First-principles data

* As3 Ga2 In3 Sb2 [R3m], (11-20) face, 6.5 Å thick film: PBEsol E_surf 0.52 J/m2
* Ge1 O8 Si3 [C2/m], nitrogen at the oxygen position (site 1 of 3), with 12.5% nitrogen: r2SCAN net magnetic moment of the simulation cell (spin only) 1 μ_B, largest local magnetic moment (spin contribution) 0.602 μ_B
* Ge1 Si5 W3 [Fmm2], molybdenum at the tungsten position (next to 1 Ge and 9 Si), 1/9 substitution: r²SCAN+SOC density of electronic states g(E) within roughly 0.4 eV on either side of the Fermi level 0.114 states/eV per atom
* C5 Mo6 [C2/m]: PET-OMAD-S (machine-learned potential) cell volume per atom 10.7 Å3/atom
* Ge1 Sb2 Se4, neutral antisite selenium on the germanium sublattice in a sheet, supercell of 28 atoms: vdW-DF-C09 (remark: doubtful) ionization potential 4.86 eV
* LuInTa2O8 [P2]: PBEsol B0 162 GPa
* HfZr [P-3m1]: PBEsol density of electronic states g(E) within roughly 0.4 eV on either side of the Fermi level 0.967 states/eV per atom, mixing energy relative to Zr and Hf in the P6/mmm structure -1.594 meV/atom
* GaAl4As3Sb2 [R3m]: LDA (remark: doubtful: the gap is so narrow that the bands may be inverted) average electron effective mass 0.06 m_0
* alpha-ZrSi [Pnma], neutral Si vacancy, 32-atom cell: PBEsol density of electronic states g(E) within roughly 0.4 eV on either side of the Fermi level 0.448 states/eV per atom
* YIn3N4 [Pm-3m], Si substituting for N (next to 6 In), 1 in 16: r2SCAN density of electronic states g(E) within roughly 0.4 eV on either side of the Fermi level 0.209 states/eV per atom
* S1 Se3 Ti2 [P3m1], iodine at the selenium position (site 2 of 3), 1/12 substitution: LDA density of electronic states g(E) within roughly 0.4 eV on either side of the Fermi level 0.342 states/eV per atom
* Be1 Cd4 Te8 Zn3 [Pm], neutral antisite zinc on the cadmium sublattice (site 2 of 4), 32-atom cell, chemical potentials of the pure elements: PBE (remark: doubtful: it includes the strain energy of another functional's geometry) ΔEf -0.34 eV
* Ge2 Si1 [P3m1], (11-20) face, slab thickness 7.9 Å, H-passivated: PBE ionization potential 4.52 eV
* ferroelectric LiNbO3, neutral niobium vacancy, 40-atom cell, chemical potentials of the pure elements: PBEsol ΔEf 17.46 eV
* N3 Nb1 Ti1 Zr1 [P3m1], (11-20) face, 7.7 Å thick film: MACE-MPA-0 (machine-learned potential) E_surf 2.09 J/m2
* half-Heusler ScAuSn [F-43m], neutral Sn-on-Au antisite, 24-atom cell: PBE (remark: doubtful: the moment doesn't fit the electron count, so bands are partly filled on this k-mesh) net magnetic moment of the simulation cell (spin only) 0.777 μ_B, largest local magnetic moment (spin contribution) 0.054 μ_B
* Ca2 Pb3 Sb3 [P-4m2]: LDA density of electronic states g(E) within roughly 0.4 eV on either side of the Fermi level 0.574 states/eV per atom
* Ge1 Si1 Ti1 [F222], (110) face, 4.3 Å thick film: PBE work function Φ 3.81 eV
* Mg3 Ru2 [P4132], (001) face, 5.2 Å thick film: PBE (remark: doubtful: it includes the strain energy of another functional's geometry) E_surf 1.56 J/m2
* Na [Im-3m]: PBEsol cell length a 4.173 Å, density 1.050 g/cm³, avg. NN distance rNN 3.614 Å, mean Na–neighbor distance (8 nearest neighbors) 3.614 Å [observed: a = 4.28 Å (bcc, 298 K), density = 970 kg/m³ (at STP)]
* Al1 Br2 N2 Nb1 [Pm], atomically thin sheet, 1-layer slab: PET-OMAD-S+D3(BJ) (machine-learned potential) cleaving energy 0.54 J/m2
* Ga2 Ni1 S4, manganese at the gallium position in a sheet, 1/8 substitution: PBE (remark: not the ground state) cell length a 3.653 Å, out-of-plane distance between the outermost atoms 8.968 Å, avg. dopant–NN distance (4 neighbors) 2.362 Å, per-atom area change ΔA/A0 -0.534 %
* Mg1 O3 Zn2 [Cmc21]: PBE cell length a 3.296 Å, unit cell dimension b 17.03 Å, c-axis length 5.250 Å, density 4.578 g/cm³, avg. NN distance rNN 1.992 Å, shortest nearest-neighbor distance 1.981 Å
* As4 I3 P3, atomically thin sheet: PBE E_f 0.01 eV/atom
* Ca1 Hg1 Sb1 [P-62m], (10-10) face, 20.7 Å thick film: PBE+D3 (remark: doubtful: it includes the strain energy of another functional's geometry) E_surf 0.40 J/m2
* 2H-TaS2 [P63/mmc], neutral tantalum vacancy, supercell of 24 atoms: PBE+D3(BJ) (remark: doubtful) density of electronic states g(E) within roughly 0.4 eV on either side of the Fermi level 0.589 states/eV per atom
* Ga4 In2 S3 Se3 [Cm]: PET-OMAD-S+D3(BJ) (machine-learned potential) frequency of the lowest Γ-point optical mode (negative values denote imaginary frequencies) 47.82 cm^-1
* Al7 Cu1 [Cmmm], (010) face, 5.8 Å thick film: PBE (remark: doubtful: the k-mesh, or the interpolation on it, may be too coarse) density of electronic states g(E) within roughly 0.2 eV on either side of the Fermi level 0.396 states/eV per atom
* Ga2 In1 P3 [Cmc21], (110) face, 7.8 Å thick film: PBEsol+D3 computed smallest direct gap 1.955 eV
* Ru3 Sb1 [Pm-3m], neutral ruthenium vacancy, supercell of 32 atoms: PBE density of electronic states g(E) within roughly 0.4 eV on either side of the Fermi level 1.562 states/eV per atom
* Al8 As1 Sb7 [Fmm2]: PBEsol cell volume per atom 28.5 Å3/atom
* Mo1 Ti1 [Cmmm], (010) face, 9.3 Å thick film: LDA computed Eg 0.00 eV